SrNiAgGe (space group P4/nmm) was studied in r2SCAN, where its computed VBM–CBM gap equals 0.00 eV.

Within r2SCAN+rVV10, RbLiLa2S4 (rubidium lithium lanthanum sulfide) (space group #63) is found to have a computed VBM–CBM gap of 2.30 eV.

MgCdS2 (magnesium cadmium sulfide) (space group #8) was studied in HSE06, where its computed VBM–CBM gap equals 3.12 eV.

RbBeCmF6 (space group P21/m) was studied in r2SCAN, where its computed VBM–CBM gap equals 4.97 eV.

the Y-Ru-Ga compound Y2Ru3Ga5 (space group #72) was studied in r2SCAN, where its computed VBM–CBM gap equals 0.00 eV.

Within r2SCAN, the Cu-Au-Ga compound Cu2AuGa (space group #123) is found to have a computed VBM–CBM gap of 0.00 eV.

Within HSE06, ZnV3(P2O7)2 (space group #14) is found to have a computed VBM–CBM gap of 2.61 eV.

CaBiCrO5 (calcium bismuth chromium oxide) (space group #61) was studied in r2SCAN+U, where its computed VBM–CBM gap equals 0.52 eV.